clean copper (100) surface, ordered monolayer of the amine C18H39N (R-NH2 → RNH2*, R = octadecyl); BEEF-vdW on rev-vdW-DF2 geometries (remark: not checked against measurements; a small difference, which magnifies errors); differential reaction energy per molecule from 3.94 to 4.51 molecules/nm² (negative = favorable): -1.7 eV
non-crystalline SiO2 with 4.1 surface OH groups per square nanometer, inhibitor layer of butanethiol (bound by BuSH + OH* → C4H9S* + H2O), 1.45 nm² supercell; rev-vdW-DF2//r²SCAN+rVV10 (remark: r2SCAN+rVV10 missed its lab check on layers' densities and losses; one patch of a glass that a learned potential made; the slab has a lower form; this layer may not form); ΔE_rxn per added molecule, 0 → 0.7 nm⁻²: 0.19 eV; ΔE_rxn per added molecule, 0.7 → 1.4 nm⁻²: 0.30 eV; ΔE_rxn per added molecule, 1.4 → 2.1 nm⁻²: 0.23 eV; ΔE_rxn per added molecule, 2.1 → 2.8 nm⁻²: 0.21 eV
clean ruthenium (0001) surface, ordered monolayer of the carboxylic acid C7H6O2 (R-COOH → RCOO* + ½ H2, R = phenyl); r²SCAN+rVV10 on rev-vdW-DF2 geometries (remark: not checked against measurements; a small difference, which magnifies errors); differential reaction energy per molecule from 3.17 to 3.97 molecules/nm² (negative = favorable): -2.5 eV; differential reaction energy per molecule from 3.97 to 4.54 molecules/nm² (negative = favorable): -1.7 eV
bare monoclinic HfO2(-111), ordered monolayer of the phosphonic acid C11H25O4P (R-PO(OH)2 → RPO3H* + H*, R = 11-hydroxyundecyl, H* on a surface anion); BEEF-vdW on rev-vdW-DF2 geometries (remark: not checked against measurements; a small difference, which magnifies errors; at one density or more, a proton has passed between the heads, so the equation gives their average form; at one density or more, protons moved, so the layer isn't quite the equation's product); differential reaction energy per molecule from 2.29 to 4.58 molecules/nm² (negative = favorable): -1.6 eV
bare Mo(110), inhibitor layer of (dimethylamino)dimethyl(octyl)silane (bound by SiMe2(nOct)(NMe2) → SiC12H28N* + ½ H2), 1.54 nm² cell; r²SCAN+rVV10 (remark: this method missed its lab check on layers' densities and losses); ΔE_rxn per added molecule, 0 → 0.7 nm⁻²: -2.34 eV; ΔE_rxn per added molecule, 0.7 → 1.3 nm⁻²: -1.85 eV; ΔE_rxn per added molecule, 1.3 → 2 nm⁻²: -0.83 eV; ΔE_rxn per added molecule, 2 → 2.6 nm⁻²: -0.91 eV; ΔE_rxn per added molecule, 2.6 → 3.3 nm⁻²: 3.67 eV
bare (0001) surface of α-Al2O3, ordered monolayer of the sulfonic acid C10H5F17O3S (R-SO3H → RSO3* + H*, R = 1H,1H,2H,2H-perfluorodecyl, H* on a surface anion); r²SCAN+rVV10 on rev-vdW-DF2 geometries (remark: not checked against measurements; a small difference, which magnifies errors; at one density or more, a surface atom has sunk, which raises the work function, and another form may be as low); differential reaction energy per molecule from 2.04 to 2.56 molecules/nm² (negative = favorable): -2.9 eV
clean tungsten (110) surface, ordered monolayer of the sulfonic acid C8H18O3S (R-SO3H → RSO3* + ½ H2, R = octyl); r²SCAN+rVV10 on rev-vdW-DF2 geometries (remark: not checked against measurements; a small difference, which magnifies errors); differential reaction energy per molecule from 3.54 to 4.04 molecules/nm² (negative = favorable): -4.0 eV; differential reaction energy per molecule from 4.04 to 4.72 molecules/nm² (negative = favorable): -4.0 eV